| Compound | System | Functional | Result |
|---|---|---|---|
| post-reaction complex for the gas-phase ligand metathesis SnCl₄ + AlH₃ → SnHCl₃ + AlH₂Cl | S = 0 | ωB97X-D3(BJ) | relative entropy at 298 K and 1 bar (vs. separated reactants) -122.1 J/(mol K); Cl–Al distance for the extra bond between the two reactants 2.39 angstrom; Cl-Al Mayer bond order (extra bond between the reactants) 0.50; sum of Hirshfeld charges on the atoms of the first reactant -0.01 e |
| the product complex of the gas-phase ligand exchange Al(C2H5)3 + SiH2Cl2 → Al(C2H5)2Cl + SiH2ClCH2CH3 | singlet | ωB97X-D3(BJ) | relative entropy at 298 K and 1 bar (vs. separated reactants) -169.6 J/(mol K); Al–Cl distance for the extra bond between the two reactants 2.53 angstrom; Al-Cl Mayer bond order (extra bond between the reactants) 0.34; sum of Hirshfeld charges on the atoms of the first reactant 0.00 e |
| the reactant complex of the gas-phase reaction HfCpCl3 + Si(OH)(CH3)(OSiH3)2 → Hf(OSi(CH3)(OSiH3)2)CpCl2 + HCl | singlet; second reactant: a molecular model of a silanol beside a methyl; surface modeled: a low-k organosilicate | ωB97X-D3(BJ) | relative entropy at 298 K and 1 bar (vs. separated reactants) -228.5 J/(mol K); sum of Hirshfeld charges on the atoms of the first reactant -0.07 e |
| the reactant complex of the gas-phase ligand exchange Al(CH3)2Cl + AlI3 → Al(CH3)ClI + Al(CH3)I2 | singlet | ωB97X-D3(BJ) | relative entropy at 298 K and 1 bar (vs. separated reactants) -174.3 J/(mol K); Cl–Al distance for the extra bond between the two reactants 2.24 angstrom; Cl-Al Mayer bond order (extra bond between the reactants) 0.74; sum of Hirshfeld charges on the atoms of the first reactant 0.03 e |
| reactant complex of the gas-phase reaction Al(CH3CH(CH3)O)(CH3)2 + Si(OH)(CH3)(OSiH3)2 → Al(OSi(CH3)(OSiH3)2)(CH3CH(CH3)O)(CH3) + CH4 | singlet; second reactant: a molecular model of a silanol beside a methyl; surface modeled: a low-k organosilicate | ωB97X-D3(BJ) | relative entropy at 298 K and 1 bar (vs. separated reactants) -251.6 J/(mol K); sum of Hirshfeld charges on the atoms of the first reactant -0.19 e |
| product complex of the gas-phase reaction Hf(CH3)2Cp2 + SiH(OSiH3)3 → HfH(CH3)2Cp + Si(OSiH3)3(cyclo[CHCHCHCHCH]) | singlet; second reactant: a molecular model of a hydride; surface modeled: silica | ωB97X-D3(BJ) | relative entropy at 298 K and 1 bar (vs. separated reactants) -222.5 J/(mol K); Hf–Si distance for the extra bond between the two reactants 3.16 angstrom; Hf-Si Mayer bond order (extra bond between the reactants) 0.26; Hf–H distance for the extra bond between the two reactants 2.21 angstrom; Hf-H Mayer bond order (extra bond between the reactants) 0.18; Hf–O distance for the extra bond between the two reactants 2.32 angstrom |
| reactant complex of the gas-phase reaction Hf(N(CH3)2)3Cp + HOSiH2OSiH2OH → Hf(OSiH2OSiH2OH)(N(CH3)2)2Cp + HN(CH3)2 | singlet; second reactant: a molecular model of a pair of neighbouring silanols; surface modeled: silica | ωB97X-D3(BJ) | relative entropy at 298 K and 1 bar (vs. separated reactants) -223.5 J/(mol K); sum of Hirshfeld charges on the atoms of the first reactant 0.20 e |
| reactant complex of the gas-phase ligand exchange Ti(N(CH3)2)4 + AlH3 → TiH(N(CH3)2)3 + AlH2(N(CH3)2) | S = 0 | ωB97X-D3(BJ) | relative entropy at 298 K and 1 bar (vs. separated reactants) -174.8 J/(mol K); sum of Hirshfeld charges on the atoms of the first reactant 0.33 e |
| entrance-channel complex of the gas-phase Ru(CH₂CHCHCH₂)(CO)₂ + NH₃ → RuH(CH₂CHCHCH₂)(NH₂)(CO)₂ oxidative addition | S = 0 | ωB97X-D3(BJ) | relative entropy at 298 K and 1 bar (vs. separated reactants) -146.9 J/(mol K); sum of Hirshfeld charges on the atoms of the first reactant -0.22 e |
| reactant complex of the gas-phase abstraction Ru(CH2CHCHCH2)(PhEt) + CH3 → Ru(cyclo[C(CHCH3)CHCHCHCHCH])(CH2CHCHCH2) + CH4 | doublet; PhEt: ethylbenzene | ωB97X-D3(BJ) | relative entropy at 298 K and 1 bar (vs. separated reactants) -108.9 J/(mol K); sum of Hirshfeld charges on the atoms of the first reactant 0.01 e; α minus β electron population on the first reactant's atoms 0.03 |
| the reactant complex of the gas-phase ligand exchange Ta(CH3)3Cl2 + AlH3 → TaH(CH3)2Cl2 + AlH2(CH3) | singlet | ωB97X-D3(BJ) | relative entropy at 298 K and 1 bar (vs. separated reactants) -158.0 J/(mol K); Ta–Al distance for the extra bond between the two reactants 3.11 angstrom; Ta-Al Mayer bond order (extra bond between the reactants) 0.23; Cl–Al distance for the extra bond between the two reactants 2.23 angstrom; Cl-Al Mayer bond order (extra bond between the reactants) 0.73; sum of Hirshfeld charges on the atoms of the first reactant 0.08 e |
| SiH(CH₃)₃···O pre-reaction complex for gas-phase abstraction leading to SiH(CH₂)(CH₃)₂ + OH | spin triplet | ωB97X-D3(BJ) | relative entropy at 298 K and 1 bar (vs. separated reactants) -88.5 J/(mol K); sum of Hirshfeld charges on the atoms of the first reactant 0.01 e; α minus β electron population on the first reactant's atoms 0.09 |
| ligand-transfer intermediate in the gas-phase reaction BBr₃ + BH₃ → BHBr₂ + BH₂Br | singlet state, after bond formation but before bond cleavage | ωB97X-D3(BJ) | relative entropy at 298 K and 1 bar (vs. separated reactants) -141.2 J/(mol K); B–B distance (additional bond between the reactants) 2.02 angstrom; additional inter-reactant B–B bond order (Mayer) 0.25; sum of Hirshfeld charges on the atoms of the first reactant 0.04 e |
| the reactant complex of the gas-phase oxidative addition Ru(cymene) + SiH2Cl2 → Ru(SiH2Cl)(cymene)Cl | triplet; cymene: p-cymene | ωB97X-D3(BJ) (ωB97X-V for some structures) | relative entropy at 298 K and 1 bar (vs. separated reactants) -158.2 J/(mol K) |
| pre-reactive complex for gas-phase ligand exchange between TaI₅ and AlH(CH₃)₂ to form TaHI₄ and Al(CH₃)₂I | S = 0 | ωB97X-D3(BJ) | relative entropy at 298 K and 1 bar (vs. separated reactants) -163.3 J/(mol K); sum of Hirshfeld charges on the atoms of the first reactant 0.30 e |
| the product complex of the gas-phase ligand exchange Al(CH3)3 + AlI3 → Al(CH3)2I + Al(CH3)I2 | singlet | ωB97X-D3(BJ) | relative entropy at 298 K and 1 bar (vs. separated reactants) -170.6 J/(mol K); Al–I distance for the extra bond between the two reactants 2.66 angstrom; Al-I Mayer bond order (extra bond between the reactants) 0.61; sum of Hirshfeld charges on the atoms of the first reactant -0.12 e |
| post-abstraction complex for MoF₅ + SiH₃ → MoF₄ + SiH₃F (gas phase) | spin triplet | ωB97X-D3(BJ) | relative entropy at 298 K and 1 bar (vs. separated reactants) -130.3 J/(mol K); sum of Hirshfeld charges on the atoms of the first reactant -0.28 e; α minus β electron population on the first reactant's atoms 1.99 |
| intermediate of the gas-phase ligand exchange Cu(iPr-amd) + BH3 → CuH + BH2N(C(CH3)(NCH(CH3)2))(CH(CH3)2) | singlet, with both the old and the new bonds; iPr-amd: N,N'-diisopropylacetamidinate | ωB97X-D3(BJ) | relative entropy at 298 K and 1 bar (vs. separated reactants) -176.4 J/(mol K); Cu–B distance for the extra bond between the two reactants 2.07 angstrom; Cu-B Mayer bond order (extra bond between the reactants) 0.40; Cu–H distance for the extra bond between the two reactants 1.82 angstrom; Cu-H Mayer bond order (extra bond between the reactants) 0.27; sum of Hirshfeld charges on the atoms of the first reactant 0.36 e |
| product complex of the gas-phase ligand exchange InCp + Al(CH3)3 → In(CH3) + Al(CH3)2Cp | S = 0 | ωB97X-D3(BJ) | relative entropy at 298 K and 1 bar (vs. separated reactants) -166.9 J/(mol K); In–C distance for the extra bond between the two reactants 2.61 angstrom; In-C Mayer bond order (extra bond between the reactants) 0.32; sum of Hirshfeld charges on the atoms of the first reactant 0.17 e |
| post-reaction complex in the gas-phase reaction of SiCl₃(CH₂CH₂CH₃) with Si(NH₂)(OSiH₃)₃ to give SiCl₂(NH₂)(CH₂CH₂CH₃) and SiCl(OSiH₃)₃ | singlet; second reactant: a molecular model of an amino group on oxide; surface modeled: silicon oxynitride | ωB97X-D3(BJ) | relative entropy at 298 K and 1 bar (vs. separated reactants) -200.7 J/(mol K); sum of Hirshfeld charges on the atoms of the first reactant 0.01 e |
| pre-reactive complex for gas-phase ligand exchange between ZrCl₄ and Al(CH₃)₃ to form Zr(CH₃)Cl₃ and Al(CH₃)₂Cl | S = 0 | ωB97X-D3(BJ) | relative entropy at 298 K and 1 bar (vs. separated reactants) -183.5 J/(mol K); Zr–Al distance for the extra bond between the two reactants 2.77 angstrom; Zr-Al Mayer bond order (extra bond between the reactants) 0.17; Zr–C distance for the extra bond between the two reactants 2.59 angstrom; Zr-C Mayer bond order (extra bond between the reactants) 0.39; sum of Hirshfeld charges on the atoms of the first reactant -0.13 e |
| the reactant complex of the gas-phase reaction Si(CH3)3(OCH3) + Si(NH2)(OSiH3)3 → Si(CH3)3(NH2) + Si(OCH3)(OSiH3)3 | singlet; second reactant: a molecular model of an amino group on oxide; surface modeled: silicon oxynitride | ωB97X-D3(BJ) | relative entropy at 298 K and 1 bar (vs. separated reactants) -199.8 J/(mol K); sum of Hirshfeld charges on the atoms of the first reactant 0.10 e |
| an intermediate of the gas-phase ligand exchange MoCl4 + Al(N(CH3)2)3 → Mo(N(CH3)2)Cl3 + Al(N(CH3)2)2Cl | triplet, with both the old and the new bonds | ωB97X-D3(BJ) | relative entropy at 298 K and 1 bar (vs. separated reactants) -200.8 J/(mol K); Mo–N distance for the extra bond between the two reactants 2.29 angstrom; Mo-N Mayer bond order (extra bond between the reactants) 0.48; sum of Hirshfeld charges on the atoms of the first reactant -0.16 e; α minus β electron population on the first reactant's atoms 1.94 |
| intermediate (IM) formed from MoO₂Br₂ and SiH₂ en route to the insertion product MoO₂(SiH₂Br)Br in the gas phase | singlet state, after bond formation but before bond cleavage | ωB97X-D3(BJ) | relative entropy at 298 K and 1 bar (vs. separated reactants) -154.5 J/(mol K); sum of Hirshfeld charges on the atoms of the first reactant -0.14 e |